{"formula": "Sn4PdRhCa2", "sg": "Amm2", "xc": "DFT-HSE06", "mean density of states in a window of roughly ±0.4 eV centred on E_F [states/eV per atom]": 0.313}
{"formula": "SmKF4(001)", "sg": "Pnma", "case": "15.3 Å film", "xc": "HSEsol", "computed band gap E_g [eV]": 5.38}